Crystal, Symmetry, System, Method, Result
YZrPSe, R3m, "neutral Se interstitial, 28-atom cell, from the pure elements", PET-OMat-S (machine-learned potential), E_f 2.5 eV
ScNi3Ga2 (10-10) surface, P63/mmc, thickness t = 3.5 Å, r2SCAN, density of states N(E) averaged over approximately E_F ± 0.2 eV 0.690 states/eV per atom